crystal; case; theory; transition-state interatomic distance of the Sb–As bond made in the reaction [angstrom]; transition-state interatomic distance of the C–In bond made in the reaction [angstrom]; R(Sb-C) in the transition-state geometry, bond broken [angstrom]; lower limit of the transition-state imaginary frequency [cm⁻¹]
clean InAs (110); "reaction Sb(CH3)3(g) → Sb(CH3)2* + CH3* (dissociative adsorption; Sb(CH3)2 goes to the As atom and CH3 to the In atom) at two bonded surface atoms (bare In and bare As), A = 1.57 nm² per surface cell"; r2SCAN+rVV10; 3.04; 2.31; 2.93; 184